First-principles data

formula & symmetry & system & functional & energy relative to the unstrained cell [meV/atom] & mean in-plane stress, positive in tension [GPa] \\
\hline
orthorhombic tridymite (SiO2) & C222_1 & -1.6% biaxial strain parallel to (100) & Vashishta (force field) & 1.665 & -1.185 \\